First-principles data

Formula; Case; Functional; Remark; Result
the reaction C2H4* → 2 CH2* on Al/Cu-terminated θ-CuAl2(101); -; harmonic transition-state theory on r2SCAN+rVV10//rev-vdW-DF2; "the same calculation in rev-vdW-DF2 missed its lab check on barriers; the saddle has no imaginary mode on a rigid slab"; "log10 of the forward rate constant in s⁻¹ (200 °C) 6.8; log10 of the forward rate constant in s⁻¹ (300 °C) 7.9; log10 of the forward rate constant in s⁻¹ (400 °C) 8.6; log10 of the backward rate constant in s⁻¹ (300 °C, per site at unit coverages) 8.3; log10 of the reaction probability per collision from the gas (300 °C) -3.5"
H at an interstitial site in amorphous In-Hf-Zn oxide (In:Hf:Zn = 3:1:2 at. ratio); 145-atom sample no. 4; DD-PBE0 + transition-state theory with r2SCAN prefactors; "a learned potential made the glass; the activation energy is too high, to judge by measurements on In-Ga-Zn oxides"; "activation energy of the defect's diffusivity (charge +1, 100 to 400 °C) 1.17 eV; log10 of the diffusivity's Arrhenius prefactor in cm²/s (charge +1, 100 to 400 °C) -2.5"
AlN; Mg substituting for Al paired with B substituting for Al, charge 0, spin 1/2, about Cs symmetry, nucleus: N with 1 B at 1.47 Å, 2 Al at 1.90 to 1.91 Å and 1 Mg at 2.12 Å, 3.26 Å from the atom with the most spin; PBEsol on HSE06 geometries; -; "isotropic ¹⁴N hyperfine coupling a 1.73 MHz; axial ¹⁴N hyperfine coupling b (A∥ = a + 2b) 1.84 MHz; net spin on the atom (in its Voronoi cell) 0.035 electrons"
acetic acid adsorbed on Ge(110), with one H on each top Ge atom; coverage 0.74 per nm², intact; RPBE-D3//r2SCAN+rVV10; not checked against measurements; adsorption energy (negative if bound) -0.24 eV
CH2CH2I on the (0001) surface of ruthenium precovered with 9.8 CO species per nm²; 1.02 nm² cell; RPBE//rev-vdW-DF2; "the same calculation in rev-vdW-DF2 missed its lab check on clean surfaces; an adsorbed state may be short-lived"; formation energy (against CH4(g), HI(g) and H2(g)) 3.45 eV
reaction Hf(NH2)CpCl* → HfCp(NH)Cl* + H* on Hf/N-terminated HfN(100); -; rev-vdW-DF2; this method puts whole depositions too far uphill; reaction energy (each species adsorbed separately) -0.36 eV
amorphous Al2O3 on amorphous InGaZn4O7; "O vacancy with added N (charge 0; spin moment 1 μB; 2.2 Å into the amorphous InGaZn4O7 from the interface; nearest its centre are N at 0.0 Å, Zn at 1.9 Å and Zn at 1.9 Å) in a stack"; PBEsol on HSE06 geometries; "atoms' shifts narrowly missed their lab check; one small model of the interface"; "initial-state O 1s binding-energy shift caused by the defect (one atom 3.1 Å from the defect's centre) 0.17 eV; initial-state O 1s binding-energy shift caused by the defect (mean over 2 atoms 3.2 Å from the defect's centre) -0.07 eV; initial-state O 1s binding-energy shift caused by the defect (one atom 3.3 Å from the defect's centre) -0.03 eV; initial-state O 1s binding-energy shift caused by the defect (mean over 4 atoms 3.5 Å from the defect's centre, the lower in value of 2 sorts there) -0.04 eV; initial-state O 1s binding-energy shift caused by the defect (one atom 3.5 Å from the defect's centre, the higher in value of 2 sorts there) 0.07 eV; initial-state Al 2p binding-energy shift caused by the defect (one atom 3.6 Å from the defect's centre) 0.07 eV"
gas-phase proton-transfer reaction In(CH3)3 + HBr → In(CH3)2Br + CH4; -; ωB97X-D3(BJ); -; "activation entropy at 298 K and 1 bar (from separated reactants, singlet path) -140.9 J/(mol K); zero-point contribution to the activation enthalpy (from separated reactants, singlet path) 1.6 kJ/mol"